Simulation summary

Within r2SCAN meta-GGA, an extra La atom in amorphous Hf41Si11N48 (relaxed from the largest voids, mean over sites) (remark: a learned potential made the glass) is found to have a Bader charge of La at the saddle point of the lowest-barrier hop of 1.52 e, an atoms-in-molecules (AIM) volume of La at the saddle of the easiest diffusion jump of 20.8 Å3, a La magnetic moment at the saddle point of the easiest hop of 0.1 Bohr magnetons and a nearest-neighbor distance of La at the saddle point of the lowest-barrier hop of 2.39 Å.
Vacancy-assisted La migration in tantalum(III) nitride (space group P-6m2, no. 187) (on Ta's site, paired with a vacancy of Ta) was studied in r2SCAN meta-GGA (remark: a structure wasn't relaxed in its final electronic state), where its net Bader charge of the La atom in the transition state equals 1.44 e, its transition-state lanthanum magnetic moment equals 0.03 Bohr magnetons, its relaxation volume ΔV_rel at the transition state equals 9.8 Å3, its shortest La-N interatomic distance at the saddle point equals 2.32 Å and its shortest La-Ta interatomic distance at the saddle point equals 2.90 Å.